DFT results

Q: What does HSE06 give for ordered Sc$_{0.5}$Ga$_{0.5}$N [C2/m, monoclinic] (at the lattice parameters of ScInN$_{2}$)?
A: The calculated lowest direct bandgap is 2.012 eV.

Task: estimate the PBE0 result for ordered Mg$_{0.5}$Zn$_{0.5}$PbTe$_{2}$ [R3m, rhombohedral].
Answer: calculated lowest direct bandgap 2.212 eV